First-principles data

Pt₅SnP (P4/mmm, tetragonal), V_{Sn}[0], 28-atom supercell | rev-vdW-DF2 | DOS within ~0.4 eV of EF: 0.290 states/eV per atom